Simulation summary

With r²SCAN, we obtain for trigonal CdRhPuO6 (P-31c) a magnetic moment of 0.00 μB per atom.
Calculations on monoclinic Na3UNp2N6 (C2/m) with r²SCAN yield a magnetic moment of 0.42 μB per atom.
Calculations on orthorhombic Fe2Co3Pt3 (Pmmm) with r²SCAN yield a magnetic moment of 1.65 μB per atom.
Calculations on Sr3Mn2Cu2P4 (P-3m1) with r²SCAN yield a magnetic moment of 0.00 μB per atom.
With r2SCAN+U, we obtain for monoclinic CeEu2TaO6 (P21/c) a magnetic moment of 1.50 μB per atom.
Calculations on cubic AlV2Se4 (Fd-3m) with r²SCAN yield a magnetic moment of 0.00 μB per atom.
With r²SCAN, we obtain for monoclinic V2Cr6Mn (C2/m) a magnetic moment of 0.00 μB per atom.
Calculations on orthorhombic Eu2FeSbO7 (Imma) with r2SCAN+U yield a magnetic moment of 1.09 μB per atom.
Calculations on triclinic Cs2Cu(SeO4)2 (P-1) with r2SCAN+U yield a magnetic moment of 0.00 μB per atom.
With r²SCAN, we obtain for orthorhombic Sc5Ag4Si6 (Immm) a magnetic moment of 0.01 μB per atom.
With r2SCAN+rVV10, we obtain for Eu5Cd2Sb5O (Cmcm) a magnetic moment of 2.60 μB per atom.
Calculations on tetragonal YCr2Fe2 (I4/mmm) with r²SCAN yield a magnetic moment of 0.24 μB per atom.